First-principles data

electron-impact dissociative attachment of SbHF2 gas forming SbHF and F⁻
functional: PBE0-D3(BJ)//ωB97X-D3(BJ)
remark: not checked against measurements
thermodynamic energy threshold E_thr at 0 K: 1.28 eV

amorphous In-Ga-Zn oxide (In:Ga:Zn = 3:1:1), Ga atom (with a share of the trapped electrons; neighbours O at 1.83, 1.85 and 1.90 Å; nearest metal In at 2.64 Å; 2.47 Å from the defect) at an O vacancy holding one H (charge -1; as H on metal; the missing O was bonded to 2 In and 2 Zn; nearest metals Zn at 2.0 Å, In at 2.3 Å, In at 2.4 Å, Ga at 2.5 Å and Zn at 2.6 Å)
functional: r2SCAN meta-GGA
remark: such values missed their lab check; a learned potential made the glass; it may ionize in a larger cell; metals trap two of the electrons, and in HSE06 such forms are almost never as stable as charge +1
gallium-71 quadrupolar coupling C_Q: 16.6 MHz
asymmetry parameter η of the electric field gradient tensor: 0.51

the aqueous equilibrium [RuO(OH)4] + HF ⇌ [RuO2F(OH)(H2O)] + H2O
functional: PBE0-D3(BJ)/SMD//B3LYP-D4 with 12 explicit outer waters
remark: not checked against measurements, and ωB97M-V/SMD's mean absolute error on binding constants is 1.8 log units; a structure keeps a stray imaginary mode
base-10 logarithm of the equilibrium constant at 25 °C: 1.6

the gas-phase dissociative ionization e⁻ + SiF3(NH3) → SiF2(NH3) + F⁺ + 2 e⁻
functional: r2SCAN-D4//ωB97X-D3(BJ)
remark: not checked against measurements
thermodynamic energy threshold E_thr at 0 K: 22.08 eV

attack by H2O2, with retention of its O–O bond, that ruptures the Al–O bond of an Al(OH)2(H2O)-OAl(OH)2(H2O) cluster representing Al2O3 in aqueous medium, 3 additional explicit water molecules, 1 M etchant, pathway in which the metal first binds the incoming group
functional: ωB97M-V/C-PCM//B3LYP-D4
remark: this method missed its lab check; includes the metal's uptake of water; the metal may hold too few waters; forms with a further bridge, which can be much lower, were left out
ΔG of the product complex vs. separated reactants (25 °C): 3.5 kJ/mol

sulfur–niobium neutral-atom pair in isolation, classical trajectories on the repulsive branch of the lowest potential curve found, at the stated c.m. energy
functional: scalar-relativistic LDA
remark: not checked against measurements
momentum transfer cross-section σmt at a collision energy of 100 eV: 3.81 Å²
momentum transfer cross-section σmt at a collision energy of 300 eV: 2.35 Å²
momentum transfer cross-section σmt at a collision energy of 1000 eV: 1.16 Å²
momentum transfer cross-section σmt at a collision energy of 3000 eV: 0.560 Å²

Si3N4/Si(111) interface, Si atom (bonded to 4 N at 1.65 to 1.88 Å; 1.6 Å from the defect's centre; 1.5 Å into the amorphous Si3N4 from the interface) at an N dangling bond (backed by two Si) (charge -1; 0.8 Å into the amorphous Si3N4 from the interface) in a stack
functional: HSE06 hybrid DFT
remark: one small model of the interface
Si IAO charge (ground state): 1.40 e

the gas-phase dissociative electron attachment e⁻ + SeMe(SMe) → SeMe⁻ + SMe
functional: ωB97M-V//ωB97X-D3(BJ)
remark: not checked against measurements
thermodynamic energy threshold E_thr at 0 K: 0.68 eV